gaseous Cu(dmap)2, name: bis(1-dimethylamino-2-propoxo)copper | G0W0@ωB97X-D3(BJ)//ωB97X-D3(BJ) (remark: not checked against measurements) | electron binding energy of occupied level 43, numbered downward from the highest with degenerate levels taken together: 16.4 eV | electron binding energy of occupied level 44, numbered downward from the highest with degenerate levels taken together: 16.6 eV | electron binding energy of occupied level 45, numbered downward from the highest with degenerate levels taken together: 16.7 eV | electron binding energy of occupied level 46, numbered downward from the highest with degenerate levels taken together: 18.4 eV | electron binding energy of occupied level 47, numbered downward from the highest with degenerate levels taken together: 18.5 eV | electron binding energy of occupied level 48, numbered downward from the highest with degenerate levels taken together: 20.1 eV